First-principles data

compound & symmetry & system & method & D(E) averaged from about 0.2 eV below to about 0.2 eV above E$_{F}$ [states/eV per atom] \\
\hline
CaScSe$_{2}$ (calcium scandium selenide) & P4/nmm & - & r2SCAN+rVV10 & 0.343 \\
intermetallic Sc$_{4}$ZrZn & P4/mmm & (110) slab, 9.1 Å film & DFT-r2SCAN & 1.365 \\
intermetallic ScAuAgGa & - & (110)-oriented slab, about 9 Å thick, with Cu for the outermost Ag & DFT-HSE06 & 0.308 \\
intermetallic Hf$_{3}$Zn$_{2}$ & P4/mmm & - & DFT-HSE06 & 0.426 \\